Computed values

formula	symmetry	functional	result
Al2FeS4	I-4	r²SCAN	n-type DOS effective mass 7.8 m₀; Nc at room temperature 5.5e+20 per cm³; separation between the lowest conduction band and the next one of the same spin 0.27 eV; mh 11 m₀; hole density-of-states effective mass 13 m₀; effective density of states at the valence band edge at room temperature 1.2e+21 per cm³
C20H30Br2Th	Fmm2	r2SCAN+rVV10	n-type DOS effective mass 18 m₀; Nc at room temperature 1.9e+21 per cm³; gap to the next-higher conduction band 0.07 eV; mh 5.5 m₀; hole density-of-states effective mass 7.6 m₀; effective density of states at the valence band edge at room temperature 5.2e+20 per cm³
Al4Sr9Ba3O16F4	P422	r²SCAN	n-type DOS effective mass 0.82 m₀; Nc at room temperature 1.9e+19 per cm³; gap to the next-higher conduction band 0.00 eV; mh 2.2 m₀; hole density-of-states effective mass 3.7 m₀; effective density of states at the valence band edge at room temperature 1.8e+20 per cm³
Ag2Cs4SbP	Amm2	r2SCAN+rVV10	n-type DOS effective mass 0.71 m₀; Nc at room temperature 1.5e+19 per cm³; gap to the next-higher conduction band 0.38 eV; mh 1.8 m₀; hole density-of-states effective mass 1.7 m₀; effective density of states at the valence band edge at room temperature 5.6e+19 per cm³
MgCd2Te3	Cc	r2SCAN+rVV10	n-type DOS effective mass 0.14 m₀; Nc at room temperature 1.3e+18 per cm³; gap to the next-higher conduction band 0.73 eV; mh 0.70 m₀; hole density-of-states effective mass 1.9 m₀; effective density of states at the valence band edge at room temperature 6.6e+19 per cm³
C18H10F12I2N2	P-1	r2SCAN+rVV10	n-type DOS effective mass 6.3 m₀; Nc at room temperature 4e+20 per cm³; gap to the next-higher conduction band 1.15 eV; mh 22 m₀; hole density-of-states effective mass 12 m₀; effective density of states at the valence band edge at room temperature 1.1e+21 per cm³
Al2MgSi6O16	P1	r²SCAN	n-type DOS effective mass 0.53 m₀; Nc at room temperature 9.8e+18 per cm³; gap to the next-higher conduction band 2.05 eV; mh 13 m₀; hole density-of-states effective mass 9.8 m₀; effective density of states at the valence band edge at room temperature 7.7e+20 per cm³
CoLa4O8	Cmmm	r2SCAN+U	n-type DOS effective mass 2.2 m₀; Nc at room temperature 7.9e+19 per cm³; separation between the lowest conduction band and the next one of the same spin 1.34 eV; energy separation to the opposite-spin conduction band minimum 0.16 eV; mh 3.8 m₀; hole density-of-states effective mass 2.4 m₀
CeNdO2Cl2	P4mm	r2SCAN+U	n-type DOS effective mass 1.2 m₀; Nc at room temperature 3.4e+19 per cm³; separation between the lowest conduction band and the next one of the same spin 0.37 eV; energy separation to the opposite-spin conduction band minimum 0.48 eV; mh 27 m₀; hole density-of-states effective mass 11 m₀
RbLiUTe3	Cmcm	r2SCAN+rVV10	n-type DOS effective mass 6.5 m₀; Nc at room temperature 4.1e+20 per cm³; separation between the lowest conduction band and the next one of the same spin 0.00 eV; mh 1.9 m₀; hole density-of-states effective mass 1.7 m₀; effective density of states at the valence band edge at room temperature 5.8e+19 per cm³
MnBaLi3N3	R-3	r²SCAN	n-type DOS effective mass 11 m₀; Nc at room temperature 8.7e+20 per cm³; separation between the lowest conduction band and the next one of the same spin 0.01 eV; mh 6.8 m₀; hole density-of-states effective mass 10 m₀; effective density of states at the valence band edge at room temperature 8.2e+20 per cm³
As2Se5	Fdd2	r2SCAN+rVV10	n-type DOS effective mass 2.7 m₀; Nc at room temperature 1.1e+20 per cm³; gap to the next-higher conduction band 0.00 eV; mh 3.0 m₀; hole density-of-states effective mass 6.4 m₀; effective density of states at the valence band edge at room temperature 4.1e+20 per cm³